| Compound | Symmetry | System | expt. | Method | Remark | Result |
|---|---|---|---|---|---|---|
| monoclinic Mg3Te2S | #9 | - | - | PBEsol | doubtful | harmonic average of the effective mass of holes over crystal directions 0.622 m0 |
| post-perovskite MgGeO3 | - | under biaxial strain of -1% in the (010) plane | - | rigid-ion Morse (force field) | - | elastic strain energy 3.027 meV atom⁻¹; ⟨σ∥⟩ (tension positive) -5.253 GPa |
| Ga2Al3O8 | C2/m | -1% biaxial strain in the (010) plane | - | LDA | - | density of electronic states g(E) within roughly 0.4 eV on either side of the Fermi level 0.372 states/eV per atom |
| cubic BAs | F-43m | - | thermal conductivity = 1300 W/(m K) (zincblende, single crystal, 298 K) | PET-OMat-S+D3(BJ) (machine-learned potential) | - | average lattice thermal conductivity at room temperature 1102 W m⁻¹ K⁻¹; mean phonon thermal conductivity κph at room temperature, excluding phonon-isotope scattering 1244 W m⁻¹ K⁻¹ |
| tetragonal TlGe2Sb | #122 | - | - | PBEsol | - | atomic volume 29.8 Å3/atom |
| tetragonal B5N4P | #82 | +2.4% [001] uniaxial strain | - | PET-OMat-S (machine-learned potential) | - | average lattice thermal conductivity at room temperature 151.0 W m⁻¹ K⁻¹; in-plane (⊥ c) lattice thermal conductivity at room temperature 150.5 W m⁻¹ K⁻¹; c-axis phonon thermal conductivity κph at room temperature 152.0 W m⁻¹ K⁻¹; mean phonon thermal conductivity κph at room temperature, excluding phonon-isotope scattering 171.2 W m⁻¹ K⁻¹ |
| tetragonal AgCuPbSiTe4 | #82 | - | - | OFR2 | - | formation enthalpy -0.11 eV per atom |
| hexagonal HfB2 | - | - | - | WC | - | density of electronic states g(E) within roughly 0.4 eV on either side of the Fermi level 0.096 states/eV per atom |